Simulation summary

a mean-field microkinetic model on r²SCAN+rVV10//rev-vdW-DF2 (worse than guessing on published processes) gives Ni(PF3)4/SiHCl3/H2 thermal ALD of NiSi (dosed in that order) on Ni/Si-terminated NiSi(111) (doses: 10 Pa for 2 s then 100 Pa for 10 s then 100 Pa for 10 s, with 5 s purges) (remark: this model missed its lab check; no growth of NiSi; that may be false, as this functional puts deposition too far uphill; not yet steady) a net areal density of Ni atoms added per cycle at 400 °C of 0.00 atoms/nm² and a net areal density of Si atoms added per cycle at 400 °C of 0.00 atoms/nm².
a mean-field microkinetic model on rev-vdW-DF2 (worse than guessing on published processes) gives thermal ALD of NiSi2 on Si-terminated NiSi2(111) using Ni(Me-amd)2 followed by SiH2I2 (doses: 10 Pa for 2 s then 100 Pa for 10 s, with 5 s purges, Me-amd: N,N'-dimethylacetamidinate) (remark: this model missed its lab check; growth from the precursor alone may be false; the precursor already loosens a ligand as it lands; the model has no sink for the precursor's carbon, so any that stays limits growth; saturation is unsure, as dense layers rebuild the surface; no growth of NiSi2, with solid Si3N4 favoured; that may be false, as this functional puts deposition too far uphill; not yet steady) a net areal density of Ni atoms added per cycle at 100 °C of 0.0077 atoms/nm² and a net areal density of Si atoms added per cycle at 100 °C of 0.00 atoms/nm².
a mean-field microkinetic model on optB88-vdW//rev-vdW-DF2 (worse than guessing on published processes) predicts that thermal ALD of Ni2Si on Ni-terminated δ-Ni2Si(100) (axes b < a < c) from Ni(CH2CHCH2)Cp, then SiH2I2 (doses: 10 Pa for 2 s then 100 Pa for 10 s, with 5 s purges) (remark: this model missed its lab check; growth from the precursor alone may be false; the precursor already loosens a ligand as it lands; the model has no sink for the precursor's carbon, so any that stays limits growth; some by-products' volatility is assumed; saturation is unsure, as dense layers rebuild the surface; self-limited growth, off the film's composition, with solid C favoured) has a net areal density of Ni atoms added per cycle at 200 °C of 1.6 atoms/nm², a net areal density of Si atoms added per cycle at 200 °C of 3.2 atoms/nm², a net areal density of Ni atoms added per cycle at 300 °C of 0.50 atoms/nm², a net areal density of Si atoms added per cycle at 300 °C of 1.0 atoms/nm², a net areal density of Ni atoms added per cycle at 400 °C of 0.50 atoms/nm² and a net areal density of Si atoms added per cycle at 400 °C of 0.99 atoms/nm².